1. Pb₄SnS₃Se₂ in I4mm, uniaxial strain ∥ [100]: -0.5%: DFT (r2SCAN) cell length c 30.30 angstrom, ρ_calc 7.263 g/cc, nearest-neighbor distance averaged over all atoms 2.891 angstrom, min. Sn–1NN distance 2.738 angstrom, longest Sn–neighbour distance in the first coordination sphere 3.267 angstrom, mean strain normal to the load axis 0.163 %
2. Pb₃Si₅ in Pmm2: DFT-PBE mean density of states in a window of roughly ±0.2 eV centred on E_F 0.230 states/eV per atom
3. AuCdSn2 in P-3m1: PBE+D3 (remark: doubtful: it includes the strain energy of another functional's geometry) formation energy -0.1 eV per atom
4. ordered Hg₀.₅Zn₀.₅SnO₃ in R3: DFT-PBE formation energy -1.3 eV per atom